Calculations on the reaction O-H* + Ru(EtCp)(dmpd) → O-Ru(EtCp)* + Hdmpd (Ru(EtCp)(dmpd) = (2,4-dimethylpentadienyl)(ethylcyclopentadienyl)ruthenium) at a full inhibitor layer of bis(dimethylamino)dimethylsilane (bound by SiMe2(NMe2)2 + H* → SiC4H12N* + C2H7N; 2.1 per nm²) on a-SiO<sub>2</sub> slab with 4.1 surface OH per nm² (1.45 nm² surface unit cell) with r2SCAN+rVV10 (remark: one patch of a glass that a learned potential made; the slab has a lower form) yield a reacting H-C distance at the transition state of 1.33 Å, a reacting Ru-O distance at the transition state of 3.27 Å, a reacting O-H distance at the transition state of 1.54 Å, a reacting Ru-C distance at the transition state (shortest of 5) of 2.15 Å and a reacting Ru-C distance at the transition state (longest of 5) of 2.26 Å.
Calculations on the reaction N-H* + Ru(EtCp)2 → N-Ru(EtCp)* + EtCpH (Ru(EtCp)2 = bis(ethylcyclopentadienyl)ruthenium) at a full inhibitor layer of butyltrihydroxysilane (bound by Si(nBu)(OH)3 + NH2* → SiC4H11O3* + NH3; 3.4 per nm²), less one molecule per cell, on amorphous Si<sub>3</sub>N<sub>4</sub> with 4.3 NH<sub>2</sub> and 4.3 NH per 100 Å² of surface (1.16 nm² surface unit cell) with r2SCAN+rVV10 (remark: an unconfirmed saddle; one patch of a glass that a learned potential made; the reference layer relaxed to a lower form; the slab has a lower form) yield a reacting H-C distance at the transition state of 1.31 Å, a reacting Ru-N distance at the transition state of 2.24 Å, a reacting N-H distance at the transition state of 1.40 Å, a reacting Ru-C distance at the transition state (shortest of 5) of 2.18 Å and a reacting Ru-C distance at the transition state (longest of 5) of 2.93 Å.
Calculations on the reaction O-H* + HfCp2Me2 → O-Hf(C5H5)2Me* + CH4 (HfCp2Me2 = bis(cyclopentadienyl)dimethylhafnium) at a full inhibitor layer of butanethiol (bound by BuSH + OH* → C4H9S* + H2O; 3.3 per nm²), less one molecule per cell, on a-HfO<sub>2</sub> slab with 6.7 surface OH per nm² (1.19 nm² surface unit cell) with r2SCAN+rVV10 (remark: one patch of a glass that a learned potential made) yield a reacting H-C distance at the transition state of 1.53 Å, a reacting Hf-O distance at the transition state of 2.20 Å, a reacting O-H distance at the transition state of 1.10 Å and a reacting Hf-C distance at the transition state of 2.59 Å.
Calculations on the reaction [C5H5N]H* + Ru(EtCp)2 → [C5H5N]Ru(EtCp)* + EtCpH (Ru(EtCp)2 = bis(ethylcyclopentadienyl)ruthenium) at a full inhibitor layer of pyridine (bound by pyridine + H* → C5H6N*; 1.4 per nm²), less one molecule per cell, on a-TiO<sub>2</sub> slab with 4.1 surface OH per nm² (1.46 nm² surface unit cell) with r2SCAN+rVV10 (remark: one patch of a glass that a learned potential made) yield a reacting H-C distance at the transition state of 1.09 Å, a reacting Ru-N distance at the transition state of 3.12 Å, a reacting N-H distance at the transition state of 2.45 Å, a reacting Ru-C distance at the transition state (shortest of 5) of 2.18 Å and a reacting Ru-C distance at the transition state (longest of 5) of 2.53 Å.
With r2SCAN+rVV10, we obtain for the reaction O-H* + Ru(tmm)(CO)3 → O-Ru(CO)3(tmm·H)* (Ru(tmm)(CO)3 = tricarbonyl(trimethylenemethane)ruthenium) at a full inhibitor layer of acetylacetone (enol) (bound by Hacac + OH* → C5H7O2* + H2O; 3.6 per nm²) on a-Al<sub>2</sub>O<sub>3</sub> slab with 7.2 surface OH per nm² (1.11 nm² surface unit cell) (remark: a surface atom is drawn up, over an unknown barrier; an unconfirmed saddle; one patch of a glass that a learned potential made; the slab has a lower form) a reacting H-C distance at the transition state of 1.39 Å, a reacting Ru-O distance at the transition state of 2.19 Å, a reacting O-H distance at the transition state of 1.25 Å and a reacting Ru-C distance at the transition state of 3.21 Å.
Calculations on the reaction [C6H5N]H* + Ru(EtCp)2 → [C6H5N]Ru(EtCp)* + EtCpH (Ru(EtCp)2 = bis(ethylcyclopentadienyl)ruthenium) at a full inhibitor layer of aniline (bound by aniline + OH* → C6H6N* + H2O; 3.9 per nm²) on a-Ta<sub>2</sub>O<sub>5</sub> slab with 4.7 surface OH per nm² (1.27 nm² surface unit cell) with r2SCAN+rVV10 (remark: a spectator ligand has slipped on or left its metal; an unconfirmed saddle; one patch of a glass that a learned potential made; the slab has a lower form) yield a reacting H-C distance at the transition state of 2.09 Å, a reacting Ru-N distance at the transition state of 2.30 Å, a reacting N-H distance at the transition state of 1.55 Å, a reacting Ru-C distance at the transition state (shortest of 5) of 2.12 Å and a reacting Ru-C distance at the transition state (longest of 5) of 2.20 Å.